When 1T-VTe2 (applied [1-100]–[11-20] shear of +4.5%) is calculated with HSE06+D3(BJ), the computed band gap is 0.00 eV.

We ran GGA-PBEsol on tetragonal AlScN2 [P4/nmm] (remark: doubtful: the gap is so narrow that the bands may be crossed or inverted) and found that its computed band gap is 0.12 eV.

When orthorhombic Ga4NP2As [Pmm2] (fixed Ga4NP2Sb cell) is calculated with HSE, the computed band gap is 0.74 eV.

We ran HSE on trigonal SnLiRbCl6 [P312] (biaxially strained by +1.6% in the (0001) plane, cell otherwise fixed) and found that its computed band gap is 4.44 eV.